Computed values

| Formula | Case | Functional | Remark | Result |
|---|---|---|---|---|
| the gas-phase reaction RuO4 → RuO3 + O | - | CCSD(T)//PBE0-D3(BJ) | not checked against measurements | reaction enthalpy for bond cleavage at 298 K 371.0 kJ/mol |
| the gas-phase reaction YH3 → YH2 + H | - | PBE0-D3(BJ) | not checked against measurements | reaction enthalpy for bond cleavage at 298 K 284.8 kJ/mol; ΔrS(298 K, 1 bar) 106 J/(mol K) |
| the gas-phase reaction NH2I → NH2 + I | - | ωB97M(2)//PBE0-D3(BJ) | not checked against measurements | reaction enthalpy for bond cleavage at 298 K 183.4 kJ/mol |
| gas-phase reaction CrO2I2 → CrO2I + I | - | CCSD(T)//PBE0-D3(BJ) | a large T1 diagnostic | reaction enthalpy for bond cleavage at 298 K 183.0 kJ/mol |
| gas-phase reaction SiF3(Me-amd) → SiF3 + Me-amd | Me-amd: N,N'-dimethylacetamidinato | ωB97M(2)//PBE0-D3(BJ) | not checked against measurements | reaction enthalpy for bond cleavage at 298 K 462.2 kJ/mol |
| gas-phase reaction Ti(allyl)Cl3 → TiCl3 + allyl | - | CCSD(T)//PBE0-D3(BJ) | not checked against measurements; the program warned about an electronic state | reaction enthalpy for bond cleavage at 298 K 191.8 kJ/mol |
| gas-phase reaction Ti(NMe2)3(OCH2CF3) → Ti(NMe2)3 + OCH2CF3 | - | PBE0-D3(BJ) | not checked against measurements | reaction enthalpy for bond cleavage at 298 K 435.6 kJ/mol; ΔrS(298 K, 1 bar) 190 J/(mol K) |
| the gas-phase reaction BH2Br → BH2 + Br | - | r2SCAN-D4//PBE0-D3(BJ) | not checked against measurements | reaction enthalpy for bond cleavage at 298 K 437.9 kJ/mol |
| gas-phase reaction Mo(NEt2)6 → Mo(NEt2)5 + NEt2 | - | ωB97M(2)//PBE0-D3(BJ) | not checked against measurements; a species has a lower, rearranged form | reaction enthalpy for bond cleavage at 298 K 151.6 kJ/mol |
| the gas-phase reaction Zr(NMe2)3(NEt2) → Zr(NMe2)3 + NEt2 | - | ωB97M(2)//PBE0-D3(BJ) | not checked against measurements | reaction enthalpy for bond cleavage at 298 K 372.4 kJ/mol |
| gas-phase reaction InMe2(SiCl3) → InMe2 + SiCl3 | - | CCSD(T)//PBE0-D3(BJ) | not checked against measurements | reaction enthalpy for bond cleavage at 298 K 273.6 kJ/mol |
| gas-phase reaction WCl5(OEt) → WCl5 + OEt | - | ωB97M(2)//PBE0-D3(BJ) | not checked against measurements; spin-orbit coupling is treated only roughly | reaction enthalpy for bond cleavage at 298 K 283.3 kJ/mol |